{"compound": "Ru(C2H5)Cp adsorbed on Ru(10-11)", "method": "rev-vdW-DF2", "shortest ruthenium-ruthenium bond from adsorbate to surface [Å]": 2.36, "shortest C–Ru bond length between adsorbate and surface [Å]": 2.16, "longest Ru–C bond in the adsorbed species [Å]": 2.25, "longest C-C bond length in the adsorbate [Å]": 1.53}